1. atomic O adsorbed on δ-Ni<sub>2</sub>Si(100) (indexed with b < a < c, Ni termination) pre-dosed to 15.3 Si per nm², supercell area of 1.05 nm²: rev-vdW-DF2 smallest bond length between O of the adsorbate and Si of the surface 1.69 angstrom